Computed values

Task: estimate the r2SCAN with HSE06 band edges result for the C$_{\mathrm{i}}$ defect in indium aluminum arsenide InAl$_3$As$_4$ [P-43m] (alloy with ordered site occupancies, growth conditions best suited to forming the defect, μ_C − μ_C(elemental) = 0 eV) (remark: a lower state may be missing; the defect may not keep this charge in a larger cell; not checked against measurements).
Answer: formation energy (charge +3, Fermi level at VBM) 4.42 eV

Q: What does r2SCAN+rVV10 give for Y-P co-doped m-HfO$_2$ (P21/c), 3.12 cat% Y and 3.12 cat% P (no applied stress, one SQS realization with cell contents Hf$_{30}$YPO$_{64}$)?
A: The Y effective coordination number is 6.7, the mean bond length around Y is 2.247 Å, the Hf effective coordination number is 6.5, the mean bond length around Hf is 2.119 Å, the P effective coordination number is 4.0 and the mean bond length around P is 1.556 Å.

Task: estimate the DFT-HSE06 result for Ag$_{\mathrm{Zn}}$-Si$_{\mathrm{Zn}}$ in wurtzite zinc oxide (charge +2, spin 1/2, about C1 symmetry, nucleus: Si with 4 O at 1.63 to 1.67 Å, part of the defect, 3.59 Å from the atom with the most spin) (remark: the isotropic part lacks core polarization).
Answer: ²⁹Si A-tensor principal component of least magnitude 0.24 MHz, middle principal silicon-29 HFC value by magnitude 0.29 MHz and largest-magnitude principal value of the ²⁹Si hyperfine tensor -0.36 MHz

Q: What does r2SCAN on HSE06 geometries give for Cl on O's site next to Ge on Al's site in α-Al2O3 [R-3c] (charge +1, spin 1/2, about C1 symmetry) (remark: this charge is never the stable one)?
A: The summed spin population Σρ(Al) is 0.02 electrons, the summed spin population Σρ(Cl) is 0.07 electrons, the summed spin population Σρ(Ge) is 0.39 electrons and the summed spin population Σρ(O) is 0.53 electrons.

Q: What does ωB97X-D3(BJ) give for the product complex of the gas-phase protolysis Ru(Me-amd)2(CO)2 + HCl → Ru(Me-amd)Cl(CO)2 + HMe-amd (singlet; HMe-amd: N,N'-dimethylacetamidine, Me-amd: N,N'-dimethylacetamidinate)?
A: The H-N bond distance (bond that forms during the reaction) is 1.02 Å and the H-N MBO (bond formed on reaction) is 0.90.

Task: estimate the rev-vdW-DF2 result for CoCl on Co/Si-terminated CoSi(100) at an initial Co adatom coverage of 20.5 × 10¹⁴ cm⁻² (1.17 nm² surface supercell) (remark: this method missed its lab check on clean surfaces).
Answer: formation energy relative to Co(s), HCl(g) and H$_2$(g) -1.28 eV and ΔE$_{ads}$ relative to the clean surface (positive = weaker adsorption) -0.45 eV

Task: estimate the rev-vdW-DF2 result for the reaction Al(Me-amd)I2* → AlI2* + Me-amd* on Al-terminated Ni2Al3(10-11) (Me-amd: N,N'-dimethylacetamidinate) (remark: this method missed its lab check; an adsorbate has partly split; only an estimate, as no saddle converged).
Answer: E$_a$ from the adsorbed reactant 1.24 eV

Task: estimate the r2SCAN+rVV10 result for the etch step (*Ge)2GeCl2 + Cl(g) → (*Ge)GeCl3 + *Ge• (Cl• breaking the Ge-Ge back bond; once the site has reacted with 1 HCl) on Ge(111) terminated with one H per outermost Ge atom (surface unit cell of 1.25 nm²) (remark: its electronic state is in doubt; without the halogen atom's spin-orbit coupling).
Answer: zero-point energy correction to the transition-state energy, relative to the separated reactants 0.01 eV and zero-point vibrational energy correction to the reaction energy, separated reactants to product 0.01 eV

Q: What does ωB97M-V/SMD//B3LYP-D4 give for the aqueous cleavage of the Si-H bond of SiH(SiH3)2-H (a cluster model of silicon) by HF (2 further explicit waters, etchant at 1 mol/L, associative path) (remark: this method missed its lab check; in ωB97M-V/SMD it lies below a neighboring minimum, so is no barrier from that side)?
A: The ΔG(TS2, Si–H cleavage + H transfer) vs. separated reactants at 25 °C is 108.4 kJ/mol.

Task: estimate the r2SCAN+rVV10 result for monoclinic ZrO$_2$ (P21/c) alloyed with Sn at 6.25% of the metal sites (film constrained in plane to the (111) net of the polar phase, biaxially strained by 0%, own lowest-energy orientation, alloy modeled by one Zr$_{30}$Sn$_2$O$_{64}$ SQS) (remark: not checked against measurements; the monoclinic phase is strongly distorted).
Answer: pseudocubic short-axis length 5.086 Å, intermediate pseudocubic lattice parameter 5.192 Å and longest cell edge in the pseudocubic setting 5.410 Å

Q: What does PBEsol on r2SCAN geometries give for vacancy-assisted rhodium migration in Os-Al compound OsAl [Pm-3m] (substitutional on the Al site, paired with an Al vacancy, chemical potentials limited by the elemental phases or spontaneous vacancy formation, competing compounds neglected) (remark: the same calculation in r2SCAN missed its lab check; a lower, disordered structure isn't counted; an upper bound; diffusion in real samples may be far faster)?
A: The E$_a$ for diffusion, equilibrium c$_v$, Os-rich is 5.94 eV and the E$_a$ for diffusion, equilibrium c$_v$, Al-rich is 6.65 eV.

Task: estimate the LAK with a full core hole on r2SCAN geometries result for an O atom (neighbours Ga at 1.77 Å (which has 4 O), Zn at 1.94 Å (4 O), In at 2.15 Å (5 O); 1.8 Å from the defect) at an O vacancy (charge +2; the missing O was bonded to 1 In, 1 Ga and 1 Zn; nearest metals Ga at 2.2 Å, In at 2.3 Å, Zn at 2.3 Å, Zn at 2.7 Å and Zn at 3.2 Å) in a-InGaZnO$_4$ cooled at a rate of 3 × 10¹² K/s (broadening of 1 eV, energy axis shifted so the ZnO peak matches experiment) (remark: not checked against measurements; a learned potential made the glass).
Answer: O K-edge absorption intensity at the top of peak 1 of 4 (as a cross section) 1.07 Mb, absolute height of the 2nd of 4 peaks in the oxygen K-edge absorption spectrum 0.63 Mb, σ$_{peak}$ (O K-edge XAS, peak 3 of 4) 0.62 Mb and absolute height of the 4th of 4 oxygen K-edge XAS peaks 0.46 Mb